DFT results

HSE06 hybrid DFT predicts that a (112̄0) slab of Co₃Ag intermetallic [P6̄m2, #187] (d_slab = 6.4 Å) has a magnetic moment of 1.50 μB/atom.
r2SCAN meta-GGA gives the (110) surface of PtAgCu2 [P4/mmm] (7.9 Å film) a mean distance to the nearest neighbour of 2.583 Å, a distance between the film's outermost nuclei of 6.152 Å and a shortest distance between two atoms of 2.547 Å.
r2SCAN meta-GGA gives Ga₃N₂P [P3m1, #156] a formation energy of -0.35 eV/atom.
r2SCAN+SOC gives a (001) slab of TaPd₃ intermetallic [Pmmn, #59] (d_slab = 14.5 Å) a work function of 4.77 eV.
HSEsol gives a (100) slab of Ti₂CuH₂ (titanium copper hydride) [I4/mmm, #139] (d_slab = 6.2 Å) a work function of 4.03 eV.
SevenNet-l3i5 (machine-learned potential) predicts that CaAg₂In intermetallic [P6₃/mmc, #194] (remark: without LO-TO splitting) has a highest zone-center phonon of 177 cm-1.
PET-MAD-S 1.6 (machine-learned potential) gives Ca₄YSe₅ (calcium yttrium selenide) [I4/mmm, #139] a shear modulus (Hill average) of 34.92 GPa, a Young's modulus (Hill average) of 85.97 GPa, an elastic constant C11 of 98.73 GPa, an elastic constant C12 of 45.36 GPa, an elastic constant C13 of 18.26 GPa and an elastic constant C33 of 118.5 GPa.
MGGAC gives a neutral V_Al center in titanium aluminide (TiAl) [I4₁/amd, #141] (36 atoms/cell) a density of states within about 0.4 eV of the Fermi level of 0.599 states/eV per atom.
HSE06 hybrid DFT gives the (110) surface of V2Pd3 [I4/mmm] (5.7 Å film) (remark: doubtful: it includes the strain energy of another functional's geometry) a surface energy of 2.01 J/m2.
PBE0 gives K₂P₂O₅F₂ [C2/c, #15] a calculated widest gap near the Fermi level of 7.702 eV and a calculated gap between filled and empty levels of 7.702 eV.
DD-RSH-CAM predicts that K₂TlAsCl₆ [R3, #146] has a calculated widest gap near the Fermi level of 3.748 eV and a calculated gap between filled and empty levels of 3.748 eV.
AM05 predicts that Cd substituting for In in HgIn2PbCl4 [C2/m] (1 in 6) has a calculated widest gap near the Fermi level of 0.481 eV and a calculated gap between filled and empty levels of 0.000 eV.
DFT (PBEsol) predicts that a neutral B interstitial in Y3GeTe2 [P-3m1] (24-atom cell) has a density of states within about 0.4 eV of the Fermi level of 0.374 states/eV per atom.
HSEsol predicts that an atomically thin sheet of SnPtO₄ (tin platinum oxide) has a calculated widest gap near the Fermi level of 3.732 eV and a calculated gap between filled and empty levels of 3.732 eV.
HSE06 hybrid DFT predicts that PtAu₄Ag₄ intermetallic [I4/mmm, #139] has a calculated band gap of 0.00 eV.
MS-B86bl gives Ba substituting for Sr in SrAu4Sn [F-43m] (1 in 4) a substitution energy of 0.31 eV.